First-principles data

Crystal  System  Theory  Remark  Result
wurtzite GaN alloyed with In at 8.33% of the cation sites  stress-free, one quasi-random Ga44In4N48 cell, single domain  r²SCAN  the same calculation in r2SCAN+rVV10 missed its lab check  d33 2.8 pm/V; d31 -1.5 pm/V; d15 -3.2 pm/V; substrate-clamped piezoelectric response d33,f along c 2.06 pm/V
Pd5 cluster on Cu(111)  lowest form found, unreacted with the surface  RPBE  the same calculation in r2SCAN+rVV10 missed its lab check; a larger cell may hold a lower, longer shape  E_detach (one atom to an isolated adatom) 0.47 eV